Simulation summary

compound	system	functional	remark	unit-cell dimension a [Å]	b-axis length [Å]	lattice constant c [Å]	Vf.u. [Å^3]	largest departure of a unit-cell angle from 90° [deg]
NaCl-type MgO	biaxially strained (111) film, ε = -1%, space group R-3m, pseudo-cubic frame with a ≤ b ≤ c	LDA	not checked against measurements	4.139	4.139	4.139	17.73	0.5